{"compound": "N3≡Si• + SH near the polar-face Si3N4/GaN interface", "system": "1.0 Å into the amorphous Si3N4 from interface 2, the N face, (000-1), of GaN against Si3N4", "method": "TASK", "remark": "one site in one model; shallow levels aren't counted; a lower structure may be missing; the passivant also bonds to other atoms; the passivant doesn't stay bonded at the defect; the defect moves or rebonds away from this site; a nearby site is lower; a lower state of another sort isn't counted", "preferred charge state in the p-type limit (Fermi level at the GaN VBM) [e]": 4, "stable charge state at the CBM of GaN [e]": 0.00}